With PBEsol, we obtain for monoclinic copper zirconium telluride Cu2ZrTe3 (space group C2/m, no. 12) (at 6 GPa) an average volume per atom of 21.8 Å³/atom.
Calculations on BaCu2Ga (space group R-3m) with PBEsol yield an average volume per atom of 21.8 Å³/atom.
With MACE-MPA-0 (machine-learned potential), we obtain for Hf2Ti2GeSi (space group P4mm) an average volume per atom of 17.3 Å³/atom.
Calculations on triclinic ZnCdSn2P3As (space group P1, no. 1) with HSE06 yield an average volume per atom of 24.8 Å³/atom.
With MS-PBEl, we obtain for orthorhombic intermetallic TaWNi (space group Ima2, no. 46) an average volume per atom of 14.6 Å³/atom.
With r²SCAN, we obtain for cubic lanthanum palladium phosphide LaPdP (space group F-43m, no. 216) an average volume per atom of 22.9 Å³/atom.
Calculations on cubic potassium silver zirconium selenide KAg3ZrSe4 (space group P-43m, no. 215) (+0.8% uniaxial strain along [110]) with PET-OMat-S (machine-learned potential) yield an average volume per atom of 31.0 Å³/atom.
With N12, we obtain for Sc3Ni2Zn (space group P4/mmm) an average volume per atom of 16.2 Å³/atom.
Calculations on tetragonal intermetallic Ni2AgIn (space group P4/mmm, no. 123) with SCAN yield an average volume per atom of 14.2 Å³/atom.
Calculations on tetragonal intermetallic RhPdZnAl (space group P4mm, no. 99) with HISS yield an average volume per atom of 13.5 Å³/atom.
With HSE06, we obtain for hexagonal intermetallic WAu3 (space group P6_3/mmc, no. 194) an average volume per atom of 16.9 Å³/atom.
With r²SCAN, we obtain for rhombohedral Ge5SSe3Te (space group R3m, no. 160) an average volume per atom of 24.0 Å³/atom.